DFT results

At the r²SCAN level, ordered Sn0.5Ge0.5O2 (space group Cmmm, #65) shows an enthalpy of formation of -1.83 eV atom⁻¹.

According to SevenNet-0 (machine-learned potential), TiIr5 (space group Cmmm, #65) has an enthalpy of formation of -0.48 eV atom⁻¹.

According to optPBE-vdW, MoWBC2 (space group Imm2) (3 + 3 superlattice) has an enthalpy of formation of 0.33 eV atom⁻¹.

At the rSCAN level, CuAgP2N4 (space group I-4, #82) (SL with (m, n) = (1, 1)) (remark: doubtful: it includes the strain energy of another functional's geometry) shows an enthalpy of formation of -0.14 eV atom⁻¹.

According to PET-MAD-S 1.6 (machine-learned potential), a sheet of PbSnSe2 (remark: doubtful: it includes the strain energy of another functional's geometry) has an enthalpy of formation of -0.38 eV atom⁻¹.

At the HSE level, Hf3Zr3FeSe2 (space group P31m, #157) (SL with (m, n) = (2, 2)) shows an enthalpy of formation of -0.54 eV atom⁻¹.

At the GGA-PBEsol level, Y2CSe (space group R3m, #160) shows an enthalpy of formation of -1.17 eV atom⁻¹.

At the GGA-PBEsol level, Ag2GeSTe2 (space group Cmc21, #36) shows an enthalpy of formation of -0.06 eV atom⁻¹.

At the r²SCAN level, CdHgZn4Se2Te4 (space group C222) (1 + 1 superlattice) shows an enthalpy of formation of -0.41 eV atom⁻¹.

According to r²SCAN, MgNbCo2 (space group Fm-3m) has an enthalpy of formation of -0.03 eV atom⁻¹.

According to HSE, WIr2Ga (space group P4/mmm) (remark: doubtful: it includes the strain energy of another functional's geometry) has an enthalpy of formation of -0.49 eV atom⁻¹.

At the rev-vdW-DF2 level, HfZrTi2Te8 (space group P21/m) (2 + 2 superlattice) shows an enthalpy of formation of -0.78 eV atom⁻¹.

According to GGA-PBEsol, KNaNbCl2Br4 (space group Cm, #8) (SL with (m, n) = (1, 1)) has an enthalpy of formation of -1.41 eV atom⁻¹.

At the r²SCAN level, LiNbFePb (space group F-43m) shows an enthalpy of formation of 0.15 eV atom⁻¹.

According to HSE, ordered TaSi0.5Ge1.5 (space group Amm2, #38) has an enthalpy of formation of -0.27 eV atom⁻¹.

At the r²SCAN level, Ti2AgAu (space group Pmm2, #25) (SL with (m, n) = (3, 3)) shows an enthalpy of formation of -0.22 eV atom⁻¹.